| Crystal | Symmetry | Theory | Remark | Result |
|---|---|---|---|---|
| WTaSi (tungsten tantalum silicide) | Cmcm | LDA | - | volume 15 Å^3/atom |
| rock-salt YN | Fm-3m | GGA-PBE | - | G_VRH 121.0 GPa; polycrystalline Young's modulus (Hill) 289.8 GPa; elastic stiffness coefficient c11 314.8 GPa; elastic stiffness coefficient c12 82.04 GPa; elastic stiffness coefficient c44 124.1 GPa |
| NaMg2As2 | R-3m | rev-vdW-DF2 | - | ρ 3.150 g/cc; mean nearest-neighbour distance 2.703 Å; unit cell dimension a 4.470 Å; mean bond length between the Mg site and its 3 nearest neighbours 2.601 Å |
| BaNi2GeSn | I4mm | GGA-PBE | - | volume 22 Å^3/atom |
| WTiO4 (tungsten titanium oxide) | Pmn21 | GGA-PBEsol | - | volume 11 Å^3/atom |
| CuAu-ordered InGaP2 | - | RPBE+D3 | - | volume 23 Å^3/atom |
| FeCoGeSi | P21 | GGA-PBEsol | doubtful | DOS within ~0.2 eV of EF 0.361 states/eV per atom; spin polarization P close to the Fermi level -51.11 % |
| YScInN3 | Cm | mBJ | - | average electron effective mass 0.47 mₑ |